Computed values

Fe1 Ni1 Pt1 [P3m1, trigonal] (under biaxial strain of +1.6% in the (11-20) plane, other dimensions fixed) was studied in MACE-MPA-0 (machine-learned potential), where its strain energy Es equals 9.244 meV per atom and its average in-plane stress (σxx + σyy)/2 (tensile > 0) equals 6.721 GPa.

FeCl2 [P42/mnm] (-2.4% biaxial strain in the (001) plane, other dimensions held) was studied in GGA-PBE (remark: not the ground state), where its spin polarisation of the electronic states near the Fermi level equals -100 %, its largest on-site spin moment equals 3.475 Bohr magnetons and its average in-plane stress (σxx + σyy)/2 (tensile > 0) equals -2.572 GPa. As measured, unstrained FeCl2 (R-3m) has an ordered moment of 4.2 μB (for Fe, 4.2 K).